First-principles data

crystal & symmetry & system & theory & remark & result \\
\hline
tetragonal STO & I4/mcm & vacancy–hydrogen defect pair (V_Sr–Hᵢ), charge 0, spin 1/2, about C1 symmetry, nucleus: Ti with 6 O at 1.84 to 2.10 Å, 2.06 Å from the atom with the most spin & DFT-HSE06 & this charge is never the stable one; some of the distortion may be the host's own & integrated p spin density inside the atomic PAW sphere -0.003 electrons; d contribution to the site's PAW-sphere spin magnetisation -0.027 electrons \\
Ca-Ti co-doped wurtzite AlN with 16.7% Ca and 16.7% Ti on the cation sites & - & (0001)-oriented film at -3% biaxial strain, single Al₃₂Ca₈Ti₈N₄₈ special quasirandom structure & DFT-r2SCAN & not checked against measurements & piezoelectrically stiffened longitudinal sound velocity along the c axis 9.51 km s⁻¹ \\
pre-reactive complex in the gas-phase reaction of MoCl₅ with CH₃CH(CH₃)OH forming Mo(CH₃CH(CH₃)O)Cl₄ and HCl & - & calculated as a doublet & ωB97X-D3(BJ) & - & scissile Mo–Cl bond distance 2.30 Å; MBO of the Mo–Cl bond that breaks in the reaction 1.05; scissile H–O bond distance 0.97 Å; MBO of the H–O bond that breaks in the reaction 0.93; molybdenum–oxygen distance for the bond that the reaction forms 2.25 Å; Mayer bond order of the Mo–O bond formed in the reaction 0.32 \\
amorphous SiO₂ with 4.1 OH per 100 Å² of surface & - & reaction O-H* + RuCp2 → O-Ru(C5H5)* + CpH (RuCp2 = bis(cyclopentadienyl)ruthenium) at a full inhibitor layer of (dimethylamino)trimethylsilane (bound by SiMe3(NMe2) + H* → SiC3H9* + C2H7N; 2.8 per nm²), less one molecule per cell,, 1.45 nm² slab cell, gas phase at 10 Pa & transition-state theory on ωB97M-V//r2SCAN+rVV10 & not checked against measurements; one patch of a glass that a learned potential made; the slab has a lower form; with estimated vibrations & log10(net TOF / s⁻¹) at 150 °C, without competing reactions -21.5; log10(net TOF / s⁻¹) at 250 °C, without competing reactions -17.6; log10(net TOF / s⁻¹) at 350 °C, without competing reactions -14.9 \\
amorphous In-Ga oxide (In:Ga = 1:5) & - & Ga atom (neighbours O at 1.82, 1.83, 1.84 and 1.88 Å; nearest metal Ga at 3.03 Å; 3.05 Å from the defect) at interstitial H (charge 0; as H on metal; nearest metals Ga at 2.1 Å, Ga at 2.1 Å, Ga at 2.6 Å, Ga at 3.0 Å and Ga at 3.1 Å) & LAK on r2SCAN geometries & a learned potential made the glass; this form is never the stable one in HSE06 & atomic s spin population ρs in the PAW sphere -0.001 electrons; p component of the local spin magnetization in the PAW sphere -0.002 electrons; net spin of d character in the atom's projector augmented-wave sphere 0.001 electrons \\
Ti(C₂H₄)Cl₃(a) → TiCl₃(a) + C₂H₄(a) at the Al-terminated Al₃Ti(110) surface & - & - & rev-vdW-DF2 & this method missed its lab check & Ea from the adsorbed reactant 0.59 eV \\
bare W(110) & - & reaction [C5H14NSi]* + SiH2(NEt2)2 → NEt2* + [C5H14NSi]SiH2(NEt2)* (SiH2(NEt2)2 = bis(diethylamino)silane) at a full inhibitor layer of (dimethylamino)trimethylsilane (bound by SiMe3(NMe2) → SiC5H14N* + ½ H2; 2.0 per nm²), 1.48 nm² cell, gas at 10 Pa & transition-state theory on rev-vdW-DF2//r2SCAN+rVV10 & not checked against measurements; from a constrained structure, not a true saddle; the final products' energy is unknown; with estimated vibrations & log10(net TOF / s⁻¹) at 150 °C, without competing reactions -44.7; log10(net TOF / s⁻¹) at 250 °C, without competing reactions -36.9; log10(net TOF / s⁻¹) at 350 °C, without competing reactions -31.5 \\
hydroxylated (1̄11) surface of monoclinic HfO₂ with 2.3 terminal and 2.3 bridging OH groups per nm² & - & C atom (bonded to 4 F) of intact adsorbed CF4, coverage 0.76 × 10¹⁴ cm⁻² & PBEsol ΔSCF on r2SCAN+rVV10 geometries & its lab check passed, but had no case like this; less sure, as electrons probably drifted into a level that the hole pulls down & BE(C 1s) relative to E_vac of the surface prior to adsorption (single-line experimental calibration) 300.54 eV \\
amorphous phase of InGaZnO₄ (3 K/ps quench) & - & O atom (neighbours Ga at 1.80 Å (which has 4 O), Ga at 1.85 Å (4 O), In at 2.16 Å (6 O); 3.65 Å from the defect) at an O vacancy holding one H (charge +1; as H on metal; the missing O was bonded to 1 In, 1 Ga and 2 Zn; nearest metals Zn at 1.8 Å, In at 2.2 Å, Zn at 2.3 Å, Zn at 3.0 Å and Ga at 3.1 Å) & r2SCAN ΔSCF & not checked against measurements; a learned potential made the glass; without the cell's charged background, about 0.2 eV higher per unit of positive charge & O 1s binding energy relative to the average for oxygen in the defect-free film 0.00 eV \\
gas-phase reaction Al(C2H5)2(acac) → AlH(C2H5)(acac) + C2H4 & - & acac: acetylacetonate & transition-state theory on ωB97M-V//PBE0-D3(BJ) with Lindemann falloff & this method missed its lab check on main-group rates & log10 of the rate coefficient in s⁻¹ at 300 °C with N₂ as bath gas at 100 Pa -7.6 \\
amorphous In-Zn oxide (In:Zn = 1:3) & - & Zn atom (neighbours O at 1.92, 1.95 and 1.99 Å; H at 1.61 Å; nearest metal Zn at 2.50 Å; 1.61 Å from the defect) at an O vacancy holding one H (charge +1; as H on metal; the missing O was bonded to 1 In and 3 Zn; nearest metals Zn at 1.7 Å, In at 2.1 Å, Zn at 2.2 Å, Zn at 2.5 Å and Zn at 3.1 Å) & r2SCAN ΔSCF & not checked against measurements; a learned potential made the glass; without the cell's charged background, about 0.2 eV higher per unit of positive charge & Zn 2p binding energy relative to the average for zinc in the defect-free film 0.24 eV \\
amorphous In-Ga-Zn-O (In:Ga:Zn = 4:1:1) & - & O atom (bonded to 1 In, 1 Ga and 2 Zn; 3.20 Å from the defect) at an O vacancy holding one H (charge +1; as H on metal; the missing O was bonded to 3 In and 1 Zn; nearest metals In at 2.0 Å, In at 2.2 Å, Zn at 2.3 Å, In at 2.4 Å and Zn at 3.2 Å) & HSE06 on r2SCAN geometries & such values missed their lab check; a learned potential made the glass & ¹⁷O quadrupole coupling constant (C_Q) 2.23 MHz \\
ruthenium monosilicide & Pm3̄m & stretched along [100], otherwise unconstrained & DFT-r2SCAN & past the first instability in r2SCAN & lateral strain ε_lat normal to the plane containing the load axis and [010] at 8.8% longitudinal tensile strain -2.0 %; lateral strain ε_lat normal to the plane containing the load axis and [010] at 10% longitudinal tensile strain -2.3 %; lateral strain ε_lat normal to the plane containing the load axis and [010] at 10.9% longitudinal tensile strain -2.7 %; lateral strain ε_lat normal to the plane containing the load axis and [010] at 12.5% longitudinal tensile strain -3.2 %; lateral strain ε_lat normal to the plane containing the load axis and [010] at 15% longitudinal tensile strain -4.2 % \\
cobalt monosilicide & P2₁3 & cobalt on the silicon site (Co_Si) & DFT-r2SCAN & - & Ω_rel (supercell size: 128 sites) 2.7 Å^3; QTAIM charge of the Co antisite atom 0.22 e; Co antisite magnetic moment 1.90 Bohr magnetons \\
gaseous WH2F4 & - & name: tetrafluorodihydridotungsten & ωB97M-V//ωB97X-D3(BJ) & - & proportion of W 5d character in the extra electron's orbital in the optimised anion structure 77 %; proportion of F 2p character in the extra electron's orbital in the optimised anion structure 18 %; proportion of the added electron's orbital lying outside the occupied shells of the free atoms at the optimized anion geometry 4 %; RMS radius of the excess-electron orbital in the relaxed anion 1.3 Å \\
D022 Ni₃V & - & - & r2SCAN + Boltzmann transport with electron-phonon scattering & this method missed its lab check & phonon-limited electrical resistivity along a at 295 K 13.7 uOhm cm; electrical resistivity due to phonon scattering at 295 K, current along c 12.7 uOhm cm; resistivity due to phonon scattering at T = 295 K (1/σ_avg, with σ averaged over directions) 13.4 uOhm cm; phonon-limited electron mean free path at 295 K, calculated as ρλ divided by the phonon-limited resistivity 9.00 nm \\
free pair of neutral potassium and zinc atoms & - & pair energy minus the sum of the isolated-atom energies, lowest state found & scalar-relativistic ωB97M-V & not checked against measurements & potential energy of interaction with the atoms 1.1 Å apart 58.09 eV; potential energy of interaction with the atoms 1.2 Å apart 39.47 eV; potential energy of interaction with the atoms 1.3 Å apart 27.18 eV; potential energy of interaction with the atoms 1.4 Å apart 19.09 eV; potential energy of interaction with the atoms 1.5 Å apart 13.73 eV; potential energy of interaction with the atoms 1.6 Å apart 10.13 eV \\
tetragonal (P42/nmc) HfO₂ co-doped with 3.12 at.% La and 3.12 at.% Ta (cation basis) & - & zero stress, one Hf₃₀LaTaO₆₄ special quasirandom structure (SQS) & r2SCAN+rVV10 & the tetragonal cell is distorted, and is tetragonal only on average & CN_eff(La) 7.8; mean bond length at La sites 2.403 Å; CN_eff(Hf) 6.5; mean bond length at Hf sites 2.132 Å; CN_eff(Ta) 5.7; mean bond length at Ta sites 1.996 Å \\
gaseous SiH2F & - & name: fluorosilyl radical & binary-encounter-Bethe (BEB) theory on Hartree-Fock orbitals with an ωB97M-V threshold & not checked against measurements & Maxwellian EII rate coefficient at kT_e = 2 eV 1.7e-16 m³/s; Maxwellian EII rate coefficient at kT_e = 3 eV 1.2e-15 m³/s; Maxwellian EII rate coefficient at kT_e = 5 eV 6.6e-15 m³/s; Maxwellian EII rate coefficient at kT_e = 10 eV 3.2e-14 m³/s \\
formation of ring-opened BBB* from cyclo[BBB]* on iridium (211) & - & - & harmonic transition-state theory on optB88-vdW//rev-vdW-DF2 & the same calculation in rev-vdW-DF2 missed its lab check on barriers; no saddle, as the path falls straight to the products & log10 kf(200 °C) in s⁻¹ 13.0; log10 kf(300 °C) in s⁻¹ 13.1; log10 kf(400 °C) in s⁻¹ 13.1; 300 °C reverse rate constant, log10(k/s⁻¹) 6.9 \\
ruthenium metal & P6₃/mmc & interstitial hydrogen (Hᵢ) diffusion, at the highest-energy transition state for diffusion along [001], H coordinated by 3 Ru & DFT-r2SCAN & - & net Bader charge of hydrogen -0.20 e; volume of the H atom's Bader basin 2.5 Å^3 \\
solid Rh(nbd)(C5H5) & - & molecular crystal, C2/c, Z = 8 per primitive cell, hypothetical packing taken from the Co analogue, ordered model of a disordered structure & r2SCAN-D4//rev-vdW-DF2 & the same calculation in rev-vdW-DF2 missed its lab check on differences between like compounds & magnitude of the static lattice energy (vibrations neglected) 88.0 kJ/mol; heat of sublimation at 298 K (approximated as static energy − 2RT) 83.0 kJ/mol; D4 contribution to ΔE_sub (static) 58.8 kJ/mol \\
gas-phase reaction [Li(NEt2)]2 → 2 Li(NEt2) & - & - & ωB97M-V//PBE0-D3(BJ) & not checked against measurements & ΔH_diss at 298 K 211.7 kJ/mol; Gibbs free energy of reaction at 298 K and 1 bar 161 kJ/mol; Gibbs free energy of reaction at 500 K and 1 bar 124 kJ/mol; Gibbs free energy of reaction at 700 K and 1 bar 88 kJ/mol \\
intermediate in the aqueous cleavage of the Si-N bond of Si(OH)3-NHCH3 (a cluster model of SiCN) by acid hydrolysis with H3O⁺ & - & 3 further explicit waters, etchant at 1 mol/L, associative path; at this point: adduct & ωB97M-V/SMD//B3LYP-D4 & - & bond order (Wiberg) of the Si–N linkage to the departing fragment 0.45; q_IAO(central Si) 1.86 e; intrinsic atomic orbital (IAO) charge of the departing nitrogen -0.62 e \\
wurtzite gallium(III) nitride & - & substitutional silicon impurity at the nitrogen site (Si_N), defect charge -1, conc. 1E20 cm-3, temp. 300 K, relaxation-time approx., w/o free-carrier scattering & r2SCAN + T-matrix and Boltzmann transport & this method missed its lab check on dopants that give free carriers; the defect's scattering is probably a little low; the change in the bonds probably reaches beyond the atoms calculated & frequency at which the cumulative κL reaches 50% of its total 2.2 THz; MFP at the 50% point of the phonon thermal conductivity accumulation function 800 nm \\
polar orthorhombic (Pca21) ZrO2 with Al on 6.25% of the cation sites and compensating vacancies on 1.56% of the O sites & - & (111) film at 0% biaxial strain, one quasi-random Zr30Al2O63 cell, uniform polarization reversal with the polar and spacer layers swapping roles & HSE06 on r2SCAN+rVV10 geometries & - & computed bandgap (at the transition state) 5.16 eV \\
HCl adsorbed on Si-terminated tetragonal MoSi2(112) precovered with 7.3 Si per nm² & - & 1.24 nm² cell & rev-vdW-DF2 & this method missed its lab check on clean surfaces; the search may have missed a lower arrangement of the layer & binding energy to the surface (negative if bound) -0.39 eV; change in adsorption energy relative to the clean surface (positive = weaker binding) -0.12 eV \\
elementary step CNH₂* + * → CNH* + H* on Mo₃Si(110) with Si termination & - & - & harmonic transition-state theory on RPBE//rev-vdW-DF2 & - & log10 kf(200 °C) in s⁻¹ 3.4; log10 kf(300 °C) in s⁻¹ 5.2; log10 kf(400 °C) in s⁻¹ 6.4; log10 of the reverse rate coefficient in s⁻¹ per surface site at 300 °C, for unit coverages of the reacting species 4.7 \\
clean Si-Co-Si trilayer-terminated CoSi₂(111) & - & reacted SiH2(NEt2)2 (split into C8H21N2Si (on Co and Si) and H (on Co)), coverage 0.91 × 10¹⁴ cm⁻² & r2SCAN on r2SCAN+rVV10 geometries & other products may be lower & work function of the adsorbate-covered surface 3.30 eV \\
reaction AlH(N(CH3)2)2* → AlH(N(CH3)2)* + N(CH3)2* on Al/Co-terminated CoAl(110) & - & - & RPBE//rev-vdW-DF2 & - & Ea from the adsorbed reactant 0.58 eV; ETS relative to the gas-phase reactant -1.24 eV \\
vapor-phase SiH₂ insertion into a bond of SiH₂(CH₃)₂ producing CH₃SiH(CH₃)SiH₃ & - & - & ωB97X-D3(BJ) & - & Hirshfeld charge on the less positive Si at the reaction site in the product 0.18 e; Hirshfeld charge on the more positive Si at the reaction site in the product 0.26 e \\
bare cubic TaN(100), distorted & - & methoxo(methyl)bis(methylcyclopentadienyl)hafnium adsorbed, 1.54 nm² slab cell, gas phase at 10 Pa & transition-state theory on r2SCAN+rVV10 & not checked against measurements; a structure isn't fully relaxed; its electronic state is in doubt; the ideal slab's distortion is peculiar to this cell & log10 of the fractional coverage of physisorbed or chemisorbed intact molecules in equilibrium with the gas at 250 °C, not counting reactions 0.0 \\